Computed values

[r2SCAN+rVV10] clean AlN(10-10) slab, surface Al atom (bonded to 3 N, and to O of the adsorbate; 0.1 Å below the adsorbate-free surface's top heavy atom) beside intact adsorbed MeOH, coverage 1.08 per nm² (remark: at best metastable, as a reacted form is lower): shortest Al–N bond length = 1.80 Å, Al-N bond length (max) = 1.87 Å, interatomic distance of the Al-O bond (substrate to adsorbate) = 1.90 Å